Calculated properties

gaseous GaC6H13O3 in the saturated vapor over solid Ga2(C4H7O3)2(Me)4 (C4H7O3 has SMILES COC(=O)C(C)[O-]), molecular lattice, space group P21, primitive-cell Z = 2 | r²SCAN-D4//rev-vdW-DF2 (remark: the same calculation in rev-vdW-DF2 missed its lab check on differences between like compounds; melting and decomposition are ignored; this method overstates metal-organics' vapor pressures, on average over tenfold) | mole fraction x at the 1 Torr vapor-pressure temperature: 0.0054